SnZnSSe [P3m1] by r2SCAN+rVV10 -> hole mass (harmonic mean over directions) 0.410 m_e